First-principles data

With r2SCAN+rVV10, we obtain for the reaction Hf(NEtMe)4 → C12H31HfN4* + H* (by C-H scission; Hf(NEtMe)4 = tetrakis(ethylmethylamido)hafnium) at a full inhibitor layer of pyridine (bound by pyridine → C5H4N* + ½ H2; 4.7 per nm²), less one molecule per cell, on clean copper (111) surface (1.48 nm² supercell) a Bader charge of the reacting Cu atom at the transition state of 0.18 e, a Bader charge of the reacting C atom at the transition state of -0.19 e and a Bader charge of the reacting H atom at the transition state of -0.12 e.